Crystal & Space group & System & Functional & Shear modulus of elasticity [GPa] & Young's modulus E [GPa] & measured \\
\hline
LiCuCdGeSe$_2$S$_2$ & Pmn2$_1$, no. 31 & - & r2SCAN+rVV10 & 19 & 51 & - \\
Lu2Ge2O7 & C2/m & no spin & r²SCAN & 55.7 & 148 & - \\
HfC & P6$_3$/mmc, no. 194 & - & r²SCAN & 128 & 326 & HfC (Fm-3m): shear modulus = 179 GPa (ceramic, 298 K, self-bonded sintered compact), Young's modulus = 464 GPa \\
TlLaCu$_6$Al$_8$O$_{24}$ & Pm$\bar{3}$, no. 200 & - & r²SCAN & 138 & 345 & - \\
NiZn$_2$ & Cmm2, no. 35 & - & r²SCAN & 46 & 125 & - \\
Cu2MgSiTe4 & I-42m & - & r2SCAN+rVV10 & 22 & 59 & - \\
Y$_3$AlC$_3$ & Pnma, no. 62 & - & r²SCAN & 55 & 143 & - \\
HfTi$_2$Fe$_6$Si$_3$ & Immm, no. 71 & - & r2SCAN+rVV10 & 162 & 399 & - \\
Cu$_3$MgCdIn$_3$Si$_4$S$_{16}$ & P$\bar{4}$, no. 81 & - & r²SCAN & 21 & 55 & - \\
Mg$_5$Ag$_9$ & Pmma, no. 51 & - & r²SCAN & 17 & 47 & - \\
MnScHf$_3$N$_5$ & P3m1, no. 156 & - & r²SCAN & 115 & 293 & - \\
Fe$_3$Pd$_5$Al & C2, no. 5 & - & r²SCAN & 52 & 143 & - \\
Lu$_2$Sc$_4$WN$_8$ & P$\bar{4}$m2, no. 115 & - & r²SCAN & 87 & 222 & - \\
NaLaTi$_2$O$_6$ & Cmcm, no. 63 & - & r²SCAN & 111 & 278 & - \\
PrPdTl & P$\bar{6}$2m, no. 189 & - & r²SCAN & 28 & 76 & - \\
Ru$_3$Pt$_2$ & R$\bar{3}$m, no. 166 & - & r²SCAN & 129 & 340 & - \\
W$_{14}$Os$_3$Ir$_{15}$ & P2$_1$/m, no. 11 & - & r²SCAN & 203 & 513 & - \\
hcp Rh & P63/mmc & - & r²SCAN & 108 & 288 & Rh (Fm-3m): Young's modulus = 379 GPa (293 K, low reliability); Rh (fcc, Fm-3m): shear modulus = 150 GPa \\
Li$_2$Zr$_3$N$_4$ & R$\bar{3}$m, no. 166 & - & r²SCAN & 133 & 320 & - \\
Th4Os3 & I-43d & - & r²SCAN & 22 & 61 & - \\
AlTi7N8 & Fm-3m & - & r²SCAN & 195 & 478 & - \\
Zr$_4$AlN$_2$ & Cmcm, no. 63 & - & r²SCAN & 100 & 250 & - \\
samarium palladium silicide (SmPd5Si) & P4/mmm & - & r²SCAN & 56 & 150 & - \\
Y$_2$Sn$_2$Se$_5$ & P$\bar{3}$m1, no. 164 & - & r2SCAN+rVV10 & 18 & 47 & - \\
LiCdTeCl & I2$_1$2$_1$2$_1$, no. 24 & - & r2SCAN+rVV10 & 9 & 23 & - \\
BeGa2O4 & R-3 & - & r²SCAN & 58 & 155 & - \\
NaNb$_4$O$_5$Cl & P4/mmm, no. 123 & - & r²SCAN & 63 & 161 & - \\
Co$_2$CrGe & Fm$\bar{3}$m, no. 225 & - & r²SCAN & 99 & 258 & - \\
CaAlGeN$_3$ & Cc, no. 9 & - & r2SCAN+rVV10 & 84 & 216 & - \\
KPa$_3$P$_4$ & R$\bar{3}$m, no. 166 & - & r²SCAN & 38 & 98 & - \\
FeCoP & P$\bar{6}$2m, no. 189 & - & r²SCAN & 109 & 278 & - \\
V$_5$S$_8$ & C2/m, no. 12 & - & r²SCAN & 51 & 124 & - \\